crystal; symmetry; theory; abs. cross section per particle volume (small sphere in water, 400–700 nm) [μm²/μm³]; abs. cross section per particle volume (small sphere in water, 700–1350 nm) [μm²/μm³]
AlZrHf₂N; Cmcm, orthorhombic; DFT (r2SCAN); 16; 6.7
SnZnAu₄Sc₂; R3̄m, rhombohedral; DFT (r2SCAN); 20; 4.1